DFT results

Ca3GeN (space group Pm-3m), (210) surface, ending in Ca2N over CaGe; r²SCAN; work function 2.67 eV
orthorhombic Ba₃Ga₃Si (101) (space group No. 44), terminated by half a plane of Ba over Ga, Ba and Ga; r²SCAN; work function 2.39 eV
monoclinic Y₆AuS₅ (001) (space group No. 12), terminated by AuS₂ over 3 Y; r²SCAN; work function 4.38 eV
Eu3Al2As4 (space group C2/c), (001) surface, ending in Al over As; r2SCAN+rVV10; work function 4.17 eV
CoSi3P3 (space group P21), (100) surface, ending in half a plane of Si over P; r²SCAN; work function 5.13 eV
tetragonal SnMoO₄ (110) (space group No. 109), terminated by half a plane of O over half a plane of O and SnMo; r²SCAN; work function 5.31 eV
orthorhombic Fe₃Al₂Si₄ (001) (space group No. 63), terminated by half a plane of Si over Al; r²SCAN; work function 4.86 eV
Ti3W (space group Fm-3m), (111) surface, ending in half a plane of Ti over Ti and W; r²SCAN; work function 3.65 eV
orthorhombic FeAl₆ (111) (space group No. 63), terminated by Al over Al and Al; r²SCAN; work function 4.32 eV
orthorhombic PrYbSe₃ (021) (space group No. 63), terminated by half a plane of Yb over Se; r2SCAN+rVV10; work function 6.12 eV
V6MnGa (space group Pm-3), (100) surface, ending in V2Ga over V; r²SCAN; work function 4.48 eV
orthorhombic CrP (101) (space group No. 62), terminated by P over CrP; r²SCAN; work function 5.22 eV
tetragonal Zr₂Ni₂InSb (112) (space group No. 122), terminated by 2 Zr over 2 Ni; r²SCAN; work function 3.27 eV
rhombohedral Sc₄PtAg₂In (0001) (space group No. 166), terminated by Sc over Pt; r²SCAN; work function 2.92 eV
Ni3Cu (space group Pm-3m), (110) surface, ending in half a plane of Ni over NiCu; r²SCAN; work function 4.54 eV
tetragonal Au₃SnSb₂ (101) (space group No. 139), terminated by Au over Sn; r²SCAN; work function 4.49 eV